Simulation summary

Task: estimate the rVV10 result for an isolated sheet of NiFeTe (space group P-3m1, trigonal) (1-layer) (remark: doubtful: differences from other cells or methods may come from unequal k-meshes, smearings or other settings).
Answer: magnetic moment per atom 0.84 Bohr magnetons per atom

Q: What does HISS give for a (110) slab of FeTa (space group Pm-3m, cubic) (6.4 Å thick layer)?
A: The magnetic moment per atom is 0.48 Bohr magnetons per atom.

Task: estimate the PBEsol result for the (11-20) surface of Cr2GaC (space group R3m) (4.2 Å film).
Answer: magnetic moment per atom 0.33 Bohr magnetons per atom

Q: What does PBEsol give for the (10-10) surface of Fe6SiGe2 (space group P-62m) (16.7 Å film)?
A: The magnetic moment per atom is 1.37 Bohr magnetons per atom.

Task: estimate the r2SCAN+rVV10 result for a (110) slab of Co2Mo2W (space group I4mm, tetragonal) (10.9 Å thick layer).
Answer: magnetic moment per atom 0.48 Bohr magnetons per atom

Task: estimate the PBEsol result for AuCu3Co3Sc2 (space group Cm, monoclinic).
Answer: magnetic moment per atom 0.35 Bohr magnetons per atom

Task: estimate the r²SCAN result for a (10-10) slab of Al2AgCo (space group P-3m1, trigonal) (9.8 Å thick layer).
Answer: magnetic moment per atom 0.30 Bohr magnetons per atom

Q: What does HISS give for Hf2Zr2VN5 (space group C2/m)?
A: The magnetic moment per atom is 0.19 Bohr magnetons per atom.

Task: estimate the r2SCAN+SOC result for a (100) slab of Cr2Sc2CSi2 (space group C2/m, monoclinic) (4.2 Å thick layer).
Answer: magnetic moment per atom 0.94 Bohr magnetons per atom

Task: estimate the PBEsol result for a (10-10) film of FeB2 (about 10 Å thick).
Answer: magnetic moment per atom 0.07 Bohr magnetons per atom

Task: estimate the PBEsol result for Fe5Sn (space group P2/m).
Answer: magnetic moment per atom 1.74 Bohr magnetons per atom

Q: What does r²SCAN give for an isolated sheet of CrOCl (space group Pmmn, orthorhombic) (1-layer)?
A: The magnetic moment per atom is 1.00 Bohr magnetons per atom.

Q: What does PBEsol give for Fe4RuZr5 (space group P4/mmm, tetragonal)?
A: The magnetic moment per atom is 0.01 Bohr magnetons per atom.

Q: What does r2SCAN+rVV10 give for a (10-10) slab of InCo (space group P6/mmm, hexagonal) (10.4 Å thick layer)?
A: The magnetic moment per atom is 0.82 Bohr magnetons per atom.

Q: What does HISS give for an isolated sheet of CoAgCl3 (space group Cmc21, orthorhombic) (2-layer) (remark: not the ground state)?
A: The magnetic moment per atom is 0.60 Bohr magnetons per atom.

Q: What does r²SCAN give for a (010) slab of Fe5Si (space group Cmmm, orthorhombic) (17.7 Å thick layer)?
A: The magnetic moment per atom is 2.14 Bohr magnetons per atom.

Q: What does optPBE-vdW give for the (001) surface of FeCoNi (space group Pnma) (14.9 Å film)?
A: The magnetic moment per atom is 1.61 Bohr magnetons per atom.

Q: What does PBEsol give for a (100) slab of InNi2Np2 (space group P4/mbm, tetragonal) (3.5 Å thick layer) (remark: not the ground state)?
A: The magnetic moment per atom is 1.72 Bohr magnetons per atom.

Q: What does r2SCAN+rVV10 give for a (11-20) slab of Al4Cu2Co (space group R-3m, rhombohedral) (6.9 Å thick layer)?
A: The magnetic moment per atom is 0.19 Bohr magnetons per atom.

Q: What does r2SCAN+rVV10 give for a (10-11) slab of Ni6Fe (space group R-3, rhombohedral) (12.3 Å thick layer)?
A: The magnetic moment per atom is 1.06 Bohr magnetons per atom.

Task: estimate the HSE06 result for PdPt2Co (space group R-3m, rhombohedral).
Answer: magnetic moment per atom 0.76 Bohr magnetons per atom

Q: What does PBEsol give for GdYPd6In (space group P3m1)?
A: The magnetic moment per atom is 0.79 Bohr magnetons per atom.

Q: What does HISS give for Ni4Pt4CoFe (space group P4mm, tetragonal)?
A: The magnetic moment per atom is 1.11 Bohr magnetons per atom.

Task: estimate the r²SCAN result for α-V2Cu3O8.
Answer: magnetic moment per atom 0.23 Bohr magnetons per atom

Task: estimate the r²SCAN result for a (100) slab of alpha-VSr2O4 (9.4 Å thick layer).
Answer: magnetic moment per atom 0.14 Bohr magnetons per atom

Q: What does r²SCAN give for the (010) surface of Al2VO5 (space group Cmcm) (9.3 Å film)?
A: The magnetic moment per atom is 0.12 Bohr magnetons per atom.

Q: What does r²SCAN give for the (10-11) surface of Fe4Co3 (space group R-3m) (10.1 Å film)?
A: The magnetic moment per atom is 2.46 Bohr magnetons per atom.

Q: What does PBEsol give for a (100) slab of Nb2CuO6 (space group P-1, triclinic) (7.3 Å thick layer) (remark: not the ground state)?
A: The magnetic moment per atom is 0.11 Bohr magnetons per atom.

Q: What does HSEsol give for a (001) slab of Ni2Mn3 (space group P4/mmm, tetragonal) (7.6 Å thick layer)?
A: The magnetic moment per atom is 2.79 Bohr magnetons per atom.

Task: estimate the PBEsol result for a (11-20) slab of TlRuF6 (space group R-3m, rhombohedral) (15.5 Å thick layer).
Answer: magnetic moment per atom 0.38 Bohr magnetons per atom

Q: What does HSE06 give for the (11-20) surface of Ir3Co (space group P-6m2) (6.7 Å film)?
A: The magnetic moment per atom is 0.76 Bohr magnetons per atom.

Task: estimate the r²SCAN result for a (11-20) slab of Ni3CoRu2 (space group P3m1, trigonal) (5.2 Å thick layer).
Answer: magnetic moment per atom 0.83 Bohr magnetons per atom